First-principles data

1. FeNb$_{2}$O$_{6}$ (C2/m, monoclinic): r2SCAN+U lesser of the donor's d share of the valence edge and the acceptor's d share of the conduction edge 71 %
2. F$_{4}$FeLi (Immm, orthorhombic): r2SCAN+U largest atomic moment 4.06 μB, magnetisation 0.00 T, lead of parallel spins over the best other order -2 meV per magnetic atom